clean W(110), inhibitor layer of bis(dimethylamino)dimethylsilane (bound by SiMe2(NMe2)2 → SiC4H12N* + C2H6N*), 1.48 nm² surface unit cell, packing density 0.7 molecules/nm²
functional: r²SCAN+rVV10
⟨d(Si–W)⟩ for bonds to the surface: 2.68 angstrom
⟨d(N–W)⟩ for bonds to the surface: 2.27 angstrom
average Bader charge on each molecule's largest adsorbed fragment: -0.34 e
Δμ per cell vs. the uninhibited surface (positive for positive end outward): 1.05 e Å